{"compound": "InTe", "system": "ultrathin sheet, under an in-plane biaxial strain of +2%", "method": "DFT (PBE)", "lowest optical-branch frequency at the BZ center (negative for an imaginary mode) [cm⁻¹]": 31.06}
{"compound": "Zn2SeTe", "space_group": "R3m", "system": "+2% uniaxial strain along [0001], other dimensions held", "method": "CHGNet 0.3.0 (machine-learned potential)", "lowest optical-branch frequency at the BZ center (negative for an imaginary mode) [cm⁻¹]": 37.77}
{"compound": "WMoO4", "space_group": "Cm", "system": "at 3 GPa", "method": "PBE+D3(BJ)", "lowest optical-branch frequency at the BZ center (negative for an imaginary mode) [cm⁻¹]": 191.5, "average electronic part of the relative permittivity": 9.710, "directionally averaged long-wavelength refractive index": 3.116}
{"compound": "ordered Zr₀.₅Ti₀.₅N", "space_group": "#187", "system": "biaxial ε∥ = -1.5%, (0001) plane", "method": "DFT (PBEsol)", "lowest optical-branch frequency at the BZ center (negative for an imaginary mode) [cm⁻¹]": 220.5}
{"compound": "NbSe₂", "system": "ultrathin sheet", "method": "DFT (PBE)", "lowest optical-branch frequency at the BZ center (negative for an imaginary mode) [cm⁻¹]": 124.0}
{"compound": "LiZnF3", "space_group": "Pnma", "method": "DFT (PBEsol)", "lowest optical-branch frequency at the BZ center (negative for an imaginary mode) [cm⁻¹]": -55.69, "average electronic part of the relative permittivity": 2.422, "directionally averaged long-wavelength refractive index": 1.556}
{"compound": "C", "space_group": "Fd-3m", "system": "+4.5% uniaxial strain along [001], other dimensions held", "method": "DFT (PBE)", "lowest optical-branch frequency at the BZ center (negative for an imaginary mode) [cm⁻¹]": 1209, "average electronic part of the relative permittivity": 5.952, "directionally averaged long-wavelength refractive index": 2.440, "Δn (ne − no)": 0.108, "expt.": "unstrained C (diamond, Fd-3m): electronic permittivity = 5.7 (from n squared), refractive index = 2.417 (visible light); unstrained C (graphite, P63/mmc): size of the birefringence = 0.5 (single crystal)"}
{"compound": "Ta₂O₅", "space_group": "#11", "method": "r2SCAN+rVV10", "remark": "doubtful: it relaxed to a cell whose proportions differ from the given one's by over 8%", "lowest optical-branch frequency at the BZ center (negative for an imaginary mode) [cm⁻¹]": -109.9}